{"compound": "CuGeAsTe", "space_group": "R3m, rhombohedral", "system": "neutral interstitial As, 28-atom cell, from the pure elements", "method": "PET-OMat-S (machine-learned potential)", "defect formation enthalpy ΔHf [eV]": 1.46}
{"compound": "V2FePt6 (10-10)", "space_group": "P-62m, hexagonal", "system": "6.4 Å film", "method": "DFT-PBEsol", "remark": "not the ground state", "surface energy σ [J/m^2]": 2.42}
{"compound": "iron indium selenide", "space_group": "I-4, tetragonal", "system": "Bi dopant on a Fe site, 1 in 5", "method": "DFT (r2SCAN)", "calculated largest spacing between adjacent energy levels near the Fermi level [eV]": 0.366, "calculated ε(lowest unoccupied) − ε(highest occupied) [eV]": 0.000}
{"compound": "diniobium carbide", "space_group": "P-3m1, trigonal", "system": "Pb dopant on a Nb site, 1 in 18", "method": "hybrid DFT (HSE06)", "ΔE_sub [eV]": 4.09}
{"compound": "Al2GaB3N6", "space_group": "P31m, trigonal", "method": "DFT-PBEsol", "average high-frequency dielectric constant": 5.118, "mean long-wavelength refractive index": 2.262, "birefringence (ne − no)": 0.030}
{"compound": "Ge2SnF8", "space_group": "C2/m, monoclinic", "system": "isolated sheet, 3 layers", "method": "rVV10", "cleaving energy [J/m^2]": 0.30}
{"compound": "Ruddlesden-Popper Ba2ZrO4", "method": "DD-r²SCANH", "calculated largest spacing between adjacent energy levels near the Fermi level [eV]": 5.649, "calculated ε(lowest unoccupied) − ε(highest occupied) [eV]": 5.649}
{"compound": "Ti2PtSi2 (1 0 0)", "space_group": "P4/mbm, tetragonal", "system": "9.3 Å film", "method": "r²SCAN+SOC", "remark": "doubtful: it includes the strain energy of another functional's geometry", "surface energy σ [J/m^2]": 2.12}
{"compound": "KSrNb2O6", "space_group": "Cmmm, orthorhombic", "system": "C dopant on an O site (site 1 of 2), 1 in 18", "method": "BEEF-vdW", "DOS within ~0.4 eV of EF [states/eV per atom]": 0.136}
{"compound": "Ba3Ta2CrO9", "space_group": "P-3m1", "method": "hybrid DFT (HSE06)", "DOS within ~0.4 eV of EF [states/eV per atom]": 0.107, "spin polarisation near the Fermi level [%]": -90.05, "max. atomic spin moment ms [Bohr magnetons]": 2.446}
{"compound": "Ta4Rh5 (1 0 0)", "space_group": "I4/mmm, tetragonal", "system": "16.8 Å film", "method": "DFT-PBEsol", "surface energy σ [J/m^2]": 2.95}
{"compound": "Ta2Ru3Si2", "space_group": "R3m, rhombohedral", "system": "neutral Si-on-Ru antisite defect (site 1 of 3), 28-atom cell, from the pure elements", "method": "DFT (r2SCAN)", "defect formation enthalpy ΔHf [eV]": 4.13}